Formula & Space group & Theory & Result \\
\hline
C11H9NO2 & P-1 & r2SCAN+rVV10 & second-order elastic constant C$_{24}$ 2.1 GPa; second-order elastic constant C$_{25}$ -1.0 GPa; second-order elastic constant C$_{26}$ 1.1 GPa; second-order elastic constant C$_{34}$ -3.4 GPa; second-order elastic constant C$_{35}$ 10.1 GPa; second-order elastic constant C$_{36}$ -0.1 GPa \\
SeS$_2$ & P1 & r2SCAN+rVV10 & smallest sulfur–sulfur separation d$_{min}$ 2.05 Å; nearest-neighbour bond length d(Se–S) 2.22 Å \\
Ti$_6$InGe & Amm2 & DFT (r2SCAN) & E$_{form}$ -0.3 eV/atom \\
C$_8$H$_5$NO$_8$U & C2/c & r2SCAN+rVV10 & second-order elastic constant C$_{46}$ 8.1 GPa \\
K$_2$SrP$_4$O$_{12}$ & I$\bar{4}$ & DFT (r2SCAN) & energy separation between the two highest valence bands 0.01 eV \\
Sr$_2$Cu$_4$Al$_5$ & Fmmm & DFT (r2SCAN) & n(Cu 3d) per atom summed over filled states 9.7; occupied Cu 3d band centre relative to E$_F$ -3.45 eV; n(Al 3p) per atom summed over filled states 2.7; occupied Al 3p band centre relative to E$_F$ -2.84 eV \\
FePtAs$_6$ & C2/m & r2SCAN with spin–orbit coupling & E$_g$ (r2SCAN+SOC) 0.13 eV \\
ThK$_{2}$I$_{2}$Br$_{4}$ & I4/mmm, #139 & hybrid DFT (HSE06) & computed direct band gap 4.61 eV; computed band-gap energy (incl. SOC) 4.34 eV; computed lowest direct energy gap with spin–orbit effects 4.34 eV \\
Ti$_2$Cu$_2$Al & P4$_2$/mnm & DFT (r2SCAN) & magnetization M 0.2 μB/atom \\
Sr2Pt4ZnSi3 & P-4m2 & DFT (r2SCAN) & electronic density of states N(E$_F$) with SO coupling 0.48 per eV per atom \\
VOF$_2$ & P1 & r2SCAN+U & mean net atomic charge of V from Bader analysis 2.29 e; mean net atomic charge of O from Bader analysis -0.87 e; mean net atomic charge of F from Bader analysis -0.71 e \\
Tl2TeO3 & P21/c & r2SCAN+rVV10 & mean net atomic charge of Tl from Bader analysis 0.71 e; mean net atomic charge of Te from Bader analysis 2.26 e; mean net atomic charge of O from Bader analysis -1.23 e \\